First-principles data

solid C10H32Si6 (SMILES C[SiH]1[Si](C)(C)[Si](C)(C)[SiH](C)[Si](C)(C)[Si]1(C)C) (molecular solid, P21/c, 2 f.u. per primitive cell) was studied in r²SCAN-D4//rev-vdW-DF2 (remark: the same calculation in rev-vdW-DF2 missed its lab check on differences between like compounds; melting and decomposition are ignored), where its log10 of the vapor pressure in Pa (25 °C) equals 1.2, its log10 of the vapor pressure in Pa (50 °C) equals 2.4, its log10 of the vapor pressure in Pa (100 °C) equals 4.4, its log10 of the vapor pressure in Pa (150 °C) equals 5.9 and its sublimation temperature at a vapor pressure of 1 Torr equals 316 K.
Within rev-vdW-DF2, solid Ga2(OtBu)6 (molecular crystal, space group P-1, 1 formula unit per primitive cell, hypothetical packing copied from the In analogue, an ordered model of a disordered crystal) (remark: this method missed its lab check on differences between like compounds; melting and decomposition are ignored; this method overstates metal-organics' vapor pressures, on average over tenfold; this functional's sublimation energies depend on the pseudopotentials) is found to have a log10 of the vapor pressure in Pa (25 °C) of -6.4, a log10 of the vapor pressure in Pa (125 °C) of -0.2, a log10 of the vapor pressure in Pa (175 °C) of 1.9, a log10 of the vapor pressure in Pa (225 °C) of 3.5 and a sublimation temperature at a vapor pressure of 1 Torr of 456 K.
Within r²SCAN-D4//rev-vdW-DF2, solid Fe(C7H7O)2 (C7H7O has SMILES CC([O-])=C1C=CC=C1) (molecular solid, P21/c, 4 f.u. per primitive cell) (remark: the same calculation in rev-vdW-DF2 missed its lab check on differences between like compounds; melting and decomposition are ignored; this method overstates metal-organics' vapor pressures, on average over tenfold) is found to have a log10 of the vapor pressure in Pa (25 °C) of -3.3, a log10 of the vapor pressure in Pa (125 °C) of 1.8, a log10 of the vapor pressure in Pa (175 °C) of 3.5, a log10 of the vapor pressure in Pa (225 °C) of 4.8 and a sublimation temperature at a vapor pressure of 1 Torr of 407 K.
solid Cu2(C7H12N3)2 (C7H12N3 has SMILES C1CN=C2[N-]CCCN2C1) (molecular crystal, space group P21/c, 2 formula units per primitive cell) was studied in rev-vdW-DF2 (remark: this method missed its lab check on differences between like compounds; melting and decomposition are ignored; this method overstates metal-organics' vapor pressures, on average over tenfold; a very soft mode may overstate the entropy and pressure; this functional's sublimation energies depend on the pseudopotentials), where its log10 of the vapor pressure in Pa (25 °C) equals -11.9, its log10 of the vapor pressure in Pa (250 °C) equals 0.6, its log10 of the vapor pressure in Pa (300 °C) equals 2.1, its log10 of the vapor pressure in Pa (350 °C) equals 3.3 and its sublimation temperature at a vapor pressure of 1 Torr equals 575 K.